| compound | symmetry | case | method | remark | result |
|---|---|---|---|---|---|
| wurtzite-stannite Cu2Se4SiZn | - | N replacing Se, site 2a at 0 0.68 0.35, in the growth that favours it most | r2SCAN with HSE06 band edges | further charges may be stable | formation energy with Fermi level in mid gap 2.27 eV |
| BLiO2 | I-42d | Ge replacing B | r2SCAN with HSE06 band edges | further charges may be stable | unpaired electrons (charge +1) 0.00; unpaired electrons (charge -1) 0.00; unpaired electrons (charge -2) 1; unpaired electrons (charge -3) 0.00 |
| Ba4NaO12Sb3 | Im-3m | N replacing O, site 12d at 0.25 0 0.5 | r2SCAN with HSE06 band edges | - | unpaired electrons (charge +1) 2; unpaired electrons (charge 0) 1; unpaired electrons (charge -1) 0.00 |
| orthorhombic Sb2Se3 | Pnma | Br replacing Se, site 4c at 0.24 0.25 0.23, in the growth that favours it most | r2SCAN+rVV10 with HSE06 band edges | The perfect crystal gains by a distortion that a defect or a carrier set off in another calculation, so it is probably unstable at 0 K, and these numbers are for the undistorted form | formation energy with Fermi level at valence band top (charge +1) 0.27 eV; formation energy with Fermi level at valence band top (charge -1) 1.38 eV |
| O5Te2 | P21 | interstitial H atom, in equilibrium with the phases into which the crystal would decompose | r2SCAN with HSE06 band edges | - | formation energy with Fermi level at valence band top (charge +1) -1.27 eV; formation energy with Fermi level at valence band top (charge 0) 1.39 eV; formation energy with Fermi level at valence band top (charge -1) 3.21 eV |
| CaCuO10Si4 (001) | P4/ncc | a half-occupied layer of Ca termination above CuO4 | DFT (r2SCAN) | - | surface energy 0.77 J/m2 |
| L12 Pd3Sn | Pm-3m | neutral Pd vacancy, Pd-rich | DFT (r2SCAN) | - | formation energy 1.24 eV |
| C2H10CdCl4N2 (001) | P21/c | HCl termination above H, from the bulk band edges | hybrid DFT (HSE06) | - | ionization potential 7.64 eV |
| In2Se3 | Imm2 | interstitial H atom | r2SCAN+rVV10 with HSE06 band edges | - | transition level above valence band (+1/0) 1.12 eV; transition level below conduction band (+1/0) 0.01 eV |
| C12H8Hg2I4N6 (11-1) | P-1 | I (out of HgNI) termination above Hg (out of HgNI), I, H (out of CH3), CH2 (out of CH3) and 2 C, from the bulk band edges | r2SCAN+rVV10 | - | electron affinity 4.85 eV |
| BiCuO2 | P21/m | O self-interstitial | r2SCAN+rVV10 with HSE06 band edges | further charges may be stable | transition level above valence band (-1/-2) 1.16 eV; transition level below conduction band (-1/-2) 0.68 eV |
| zinc-blende SiGe | F-43m | vacancy of Ge next to interstitial F, an ordered alloy | hybrid DFT (HSE06) | v_Ge–F_i can rearrange into a lower defect; shallow levels aren't counted | lowest stable charge -2 e |
| Sc6SeTe2 | C2/m | - | DFT (r2SCAN) | - | states at Fermi level with spin-orbit coupling 0.59 per eV per atom |
| TiSnO4 | Cm | interstitial H, in the growth that favours it most | r2SCAN with HSE06 band edges | further charges may be stable | formation energy with Fermi level in mid gap -0.23 eV |
| Si2Ta (110) | I4/mmm | Si2Ta termination above Si2Ta | DFT (r2SCAN) | - | outer atoms move out from slab middle (Ta) -0.03 Å; outer atoms move out from slab middle (Si) -0.04 Å |
| Cu2HgS3SeSn (110) | Cm | Hg termination above Se and, on the other side, S termination above Cu and S | DFT (r2SCAN) | - | mean surface energy 0.52 J/m²; mean tensile surface stress averaged over directions 0.8 N/m |